In2VO4(AsO4) (Pmma) / r2SCAN meta-GGA / density 5.02 g/cm³ / energy above competing phases 7 meV/atom / cohesive energy 4.86 eV/atom
KZr4Ni2P3Te2 (R-3m) / r2SCAN meta-GGA / energy of formation -1.28 eV/atom
CaNi9O10 (P4/mmm) / r²SCAN+U+rVV10 / bulk modulus 198 GPa
Sr4CuAsS3 (P63/mmc) / r2SCAN meta-GGA / volume 25.8 Å³/atom
cesium lanthanum titanium oxide Cs2La2Ti3O10 (I4/mmm) / r²SCAN+U / energy of formation -3.29 eV/atom
sodium chromium titanium oxide NaCrTiO4 (Pmmn), (010) surface plane, alternate slab termination / r2SCAN meta-GGA (remark: may be polar) / surface energy 1.24 J/m2
K2TeSe2 (Cmc21) / r²SCAN+rVV10 / energy of formation -0.98 eV/atom
barium molybdenum nitride BaMo3N6 (P-62m) / r2SCAN meta-GGA / energy of formation -0.38 eV/atom
lithium magnesium oxide Li4MgO3 (R-3m), (10-14) surface plane / r2SCAN meta-GGA / surface energy 0.78 J/m2
lanthanum cobaltite (Pnma) / r²SCAN+U / density 6.85 g/cm³; vs experiment: LaCoO3 (perovskite, R-3c): density = 7.3 g/cm³ (from unit-cell volume)
cesium rubidium lithium telluride Cs4RbLi4Te4 (I4/mmm) / r²SCAN+rVV10 / volume 38.5 Å³/atom
Cu2PdO4 (C2/m) / r2SCAN meta-GGA / volume 11.1 Å³/atom
Mg5TeSe3S (P21), (001) surface / r2SCAN meta-GGA / surface energy 0.48 J/m2
chalcopyrite BeSiAs2 / r2SCAN meta-GGA / volume 18.9 Å³/atom
lanthanum aluminum oxide La11Al12O35 (Amm2), (011) surface plane / r2SCAN meta-GGA / surface energy 1.37 J/m2
Hf-Al compound HfAl2 (Cmmm), (100) surface plane / r2SCAN meta-GGA / work function 4.17 eV
K3GdBr6 (P21/c), (101) surface / r2SCAN meta-GGA / surface energy 0.18 J/m2
Li3SbSe4 (Pmn21) / r²SCAN+rVV10 / energy of formation -0.88 eV/atom
rubidium iron oxide RbFeO3 (Pnma) / r²SCAN+U / bulk modulus 26 GPa
La6Y13Pt45 (R3m) / r2SCAN meta-GGA / density 15.04 g/cm³ / energy above competing phases 145 meV/atom / cohesive energy 6.18 eV/atom / states at Fermi level 0.27 per eV per atom
ordered Hf0.25Ti0.75C (R-3m) / r2SCAN meta-GGA / net moment 0.00 μB/atom
Sr2AgAsI2 (P63/mmc) / r²SCANh / energy of formation -1.46 eV/atom
magnesium titanium nitride MgTiN2 (R-3m), (10-14) surface plane / DFT (PBEsol) / ionization energy 4.23 eV
Ag2CdGeSeS3 (Pc) / r2SCAN meta-GGA / shear modulus 15 GPa / Young's modulus 41 GPa